Computed values

Mg₅Pd₆Pt (space group Immm) was studied in r²SCAN, where its platinum electric field gradient (Vzz) equals -7.30 ×10²¹ V/m² and its Pt-site field-gradient asymmetry parameter equals 0.26.
Within r²SCAN, SrAu₆Si (space group R3̄m) is found to have a gold electric field gradient (Vzz) of -15.8 ×10²¹ V/m² and an Au-site field-gradient asymmetry parameter of 0.23.
HfPd₂Au₂ (space group C2/m) was studied in r²SCAN, where its hafnium electric field gradient (Vzz) equals -4.27 ×10²¹ V/m², its Hf quadrupolar coupling magnitude equals 348 MHz and its maximum hafnium nuclear quadrupole resonance (NQR) frequency equals 72.4 MHz.
Within r2SCAN+rVV10, Pb₃HgBr₆ (space group P2₁/m) is found to have a mercury electric field gradient (Vzz) of -1.28 ×10²¹ V/m², a Hg-site field-gradient asymmetry parameter of 0.55, a Hg quadrupolar coupling magnitude of 12.0 MHz and a maximum mercury nuclear quadrupole resonance (NQR) frequency of 6.28 MHz.